DFT results

r2SCAN+rVV10 gives the reaction O-H* + SiI4 → O-SiI3* + HI (first ligand exchange) on α-cristobalite SiO2(101) with 4.9 single silanols per nm² (1.63 nm² cell) a zero-point energy correction to the activation barrier from the adsorbed state of 0.00 eV, a zero-point vibrational energy (ZPVE) correction to the transition state energy with respect to the isolated reactants of 0.01 eV, a vibrational zero-point contribution to the adsorption energy ΔE_ads in the pre-reaction complex of 0.02 eV and a zero-point contribution to the reaction energy, with reactants and products each at infinite separation of -0.13 eV.

hybrid DFT (HSE06) predicts that a nitrogen-for-oxygen substitution next to an interstitial lithium atom in monoclinic HfO2 (charge -1, spin 1/2, on the O site with 4 Hf at a mean 2.20 Å, about C1 symmetry, nucleus: Hf with 7 O at 2.04 to 2.26 Å, 5.76 Å from the atom with the most spin) (remark: hardly checked against measurements for such a metal; this charge is never the stable one; the orbital term is left out, and may be large; the isotropic part lacks core polarization) has a principal component of A(¹⁷⁷Hf) with the smallest absolute value of 15.1 MHz, a hafnium-177 hyperfine interaction tensor eigenvalue with the middle absolute value of 16.5 MHz and a largest-magnitude principal value of the ¹⁷⁷Hf hyperfine tensor of 17.0 MHz.